Computed values

r2SCAN predicts that the (110) surface of LuAg2 in I4/mmm has a work function of 3.91 eV.

r2SCAN predicts that the (131) face of Pt₅Fe in Cmmm, orthorhombic has a work function of 5.44 eV.

r2SCAN predicts that the (010) surface of Sc5AsS4 in Immm has a work function of 2.85 eV.

r2SCAN gives the (102) face of Cu₄ZrGdSi₄ in P4/mmm, tetragonal a work function of 3.62 eV.

r2SCAN gives the (110) surface of HfZr4N in C2/c a work function of 3.39 eV.

r2SCAN gives the (100) face of BiNi₂Nd₅ in I4/mcm, tetragonal a work function of 2.90 eV.

r2SCAN predicts that the (131) face of In₃Zr₂Mg in Cmmm, orthorhombic has a work function of 4.15 eV.

r2SCAN gives the (11-20) face of Hg₅Au₆ in P6₃/mcm, hexagonal a work function of 4.68 eV.